Calculated properties

r2SCAN+U gives O6VWZn2 in P2_1/c a per-atom electron population of the occupied O(2p) states of 5.1 and an oxygen 2p band centre (filled states only, valence band top at zero) of -4.55 eV.
r2SCAN predicts that CoNi2RhSc4 in R-3m has a per-atom electron population of the occupied Rh(4d) states of 8.4 and a centre of gravity of the occupied Rh 4d states with respect to the Fermi energy of -2.99 eV.
r2SCAN predicts that Rh4SnAs3 in Imm2 has a per-atom electron population of the occupied Rh(4d) states of 8.3, a centre of gravity of the occupied Rh 4d states with respect to the Fermi energy of -3.02 eV, a per-atom electron population of the occupied Sn(5s) states of 1.4, a centre of gravity of the occupied Sn 5s states with respect to the Fermi energy of -7.90 eV, a per-atom electron population of the occupied Sn(5p) states of 2.4 and a centre of gravity of the occupied Sn 5p states with respect to the Fermi energy of -3.55 eV.
r2SCAN gives Cu2La3Ni4 in C2/m a per-atom electron population of the occupied La(5d) states of 2.3, a centre of gravity of the occupied La 5d states with respect to the Fermi energy of -2.44 eV, a per-atom electron population of the occupied La(4f) states of 0.2, a centre of gravity of the occupied La 4f states with respect to the Fermi energy of -1.81 eV, a per-atom electron population of the occupied Ni(3d) states of 8.9 and a centre of gravity of the occupied Ni 3d states with respect to the Fermi energy of -1.68 eV.